First-principles data

F in place of one Si atom 5.6 Å below the Si-terminated ZrSi2(021) surface (axes c < a < b) was studied in r2SCAN+rVV10 on rescaled rev-vdW-DF2 geometries (remark: the same calculation in rev-vdW-DF2 missed its lab check on pure metals), where its substitution energy of F for Si (F referenced to gas-phase HF minus ½ H2, Si to solid Si) equals 1.03 eV.

O vacancy near the amorphous HfO2/amorphous In3GaZn2O8 interface (distance to interface 1 = 0.1 Å, in a-HfO2, nearest neighbors 2 × Hf, 1 × Zn) was studied in DFT (r2SCAN) (remark: one site in one model; shallow levels aren't counted; a lower structure may be missing), where its stable defect charge from VBM to CBM of amorphous In3GaZn2O8 equals 2 e.

Al on the Zn site in ZnInGaO4 (#160) was studied in DD-RSH-CAM, where its Al–O nearest-neighbour bond length for charge +1 equals 1.80 Å and its displacement of Al from the lattice site in charge state +1 equals 0.04 Å.

Within optB86b-vdW on r2SCAN geometries, Al interstitial migration in Ti3SiC2 (#194) (remark: not checked against measurements; a lower, disordered structure isn't counted) is found to have a migration energy in the (001) plane of 0.10 eV, an upper bound on the 3D migration barrier of 7.49 eV and a solution energy at the highest saddle point, relative to bulk Al of 1.72 eV.

Within transition-state theory on ωB97M-V//r2SCAN+rVV10 with a CCSD(T) cluster correction, the reaction O-H* + Si(nPr)Cl3 → O-SiCl3* + C3H8 (first ligand exchange) on amorphous SiO2 with 4.1 OH/nm² (surface cell area 1.45 nm²) (remark: r2SCAN+rVV10 missed its lab check on barriers; one patch of a glass that a learned potential made) is found to have a log₁₀ of the first-order rate constant for reaction from the adsorbed state, in s⁻¹, at 300 °C of -7.3 and a log₁₀ of the first-order rate constant for reaction from the adsorbed state, in s⁻¹, at 400 °C of -4.4.

Within HSE06 on r2SCAN+rVV10 geometries, hexagonal layered ZnO with the atomic layers fixed flat (epitaxially strained to the (0001) plane of the wurtzite phase at +1% biaxial strain) (remark: this method missed its lab check) is found to have a calculated VBM–CBM gap of 2.86 eV.

Within DFT (r2SCAN), hydrogen trapped by the titanium vacancy in RuTi (#221) (H coordinated by 2 Ru and 2 Ti) is found to have a shortest H-Ru interatomic distance of 1.81 Å, a shortest H-Ti interatomic distance of 2.30 Å and an off-center displacement of H from the vacancy at the nearest ideal Ti site of 1.24 Å.

Within transition-state theory on rev-vdW-DF2//r2SCAN+rVV10, the reaction Ru(C6H6)(chd) → Ru(chd)* + C6H6* (Ru(C6H6)(chd) = (benzene)(1,3-cyclohexadiene)ruthenium) at a full inhibitor layer of butanethiol (bound by BuSH → C4H9S* + ½ H2; 5.6 per nm²) on TiN (100), bare (in-plane cell area 1.78 nm², pressure of the gas 10 Pa) (remark: not checked against measurements; from a constrained structure, not a true saddle; its electronic state is in doubt; the inhibitors move aside, over an unknown barrier; the reference layer relaxed to a lower form; with estimated vibrations) is found to have a decadic logarithm of the rate coefficient in s⁻¹ for reaction out of the adsorbed state at 250 °C of -50.2.

H2S adsorbed on β-Si3N4(0001) with 6.0 Cl and 6.0 NH per nm² (coverage 0.67 per nm², intact) was studied in RPA@PBEsol//r2SCAN+rVV10 (remark: not checked against measurements), where its adsorption energy E_ads (negative = exothermic) equals -0.12 eV.

the twin boundary on (20-21) in WC-type TaN was studied in DFT (r2SCAN) (remark: not checked against measurements), where its energy per unit area to cleave the defect-free crystal along the boundary planes equals 6.26 J/m².

Within r2SCAN+rVV10 with PBEsol's Born charges and ε∞, anatase-phase TiO2 with 1 Ti replaced by Y and 1 O replaced by F in a cell of 16 formula units (lowest arrangement found, stress-free, space group Pm, the ideal anatase cell's axes a ≤ b, single domain at 0 K and fixed strain) (remark: this method missed its lab check; seems to include a switch that may be irreversible; the cell is polar, so this may be a frozen ferroelectric's response) is found to have a relative permittivity ε_r in the b direction from the D–E chord between ±1 MV/cm of 88.7, a ΔP_b at 1 MV/cm (stiffer polarity) of 5.33 μC cm⁻², an energy-storage density W at E = 1 MV/cm (E ∥ b, stiffer polarity) of 2.60 J/cm³, an induced polarisation along the b axis at 1 MV/cm (softer polarity) of 10.21 μC cm⁻² and an energy storage density at 1 MV/cm along b, in the softer direction of 3.00 J/cm³.

SiH2N(C(CH3)(NCH3))(CH3)(ad) on the ruthenium (0001) crystal face was studied in rev-vdW-DF2 (remark: this method missed its lab check; some starts fell apart, so it may be short-lived), where its formation energy ΔE_f with respect to gaseous CH4, NH3, SiH4 and H2 equals 0.53 eV.

Within scalar-relativistic r2SCAN, an isolated system of one neutral hydrogen atom and one neutral lithium atom (lowest-energy electronic solution found, interaction potential in units of the bare nucleus–nucleus Coulomb energy) (remark: not checked against measurements) is found to have a screening function at an interatomic distance of 0.6 Å of 0.164, a screening function at an interatomic distance of 0.7 Å of 0.116, a screening function at an interatomic distance of 0.8 Å of 0.0731, a screening function at an interatomic distance of 0.9 Å of 0.0357, a screening function at an interatomic distance of 1 Å of 0.00415 and a screening function at an interatomic distance of 1.1 Å of -0.0219.

MoOCl4(ads) → MoOCl3(ads) + Cl(ads) on the Mo(110) surface was studied in harmonic transition-state theory on rev-vdW-DF2 (remark: this method missed its lab check on barriers; the saddle has no imaginary mode on a rigid slab; it probably has a faster way to split; the saddle is mainly another motion than the bond's breaking), where its log10 k_fwd (s⁻¹) at 200 °C equals 12.2, its log10 k_fwd (s⁻¹) at 300 °C equals 12.2, its log10 k_fwd (s⁻¹) at 400 °C equals 12.2, its log10 of the backward rate constant in site⁻¹ s⁻¹ at 300 °C and unit coverages equals 3.3 and its log10 of the probability of reaction per surface impingement from the gas at 300 °C equals 0.0.

A defect pair of the O vacancy and La on the Hf site in m-HfO2 (charge +2, spin 1/2, on the O site with 3 Hf at a mean 2.08 Å, about C1 symmetry, nucleus: O with 2 Hf at 1.98 to 2.17 Å and 1 La at 2.40 Å, 2.39 Å from the atom with the most spin) was studied in r2SCAN on HSE06 geometries (remark: in a test radical the isotropic part was over 25% off the all-electron value), where its ¹⁷O Fermi contact term equals -49.5 MHz and its ¹⁷O anisotropic hfi parameter (A∥ − a)/2 equals -40.9 MHz.

electron-impact ion-pair formation from gas-phase WHCl3 giving WCl3⁺ and H⁻ was studied in B2GP-PLYP-D3(BJ)//ωB97X-D3(BJ) (remark: not checked against measurements; a ground state's spin is unsure), where its thermochemical threshold E_th(0 K) equals 10.43 eV.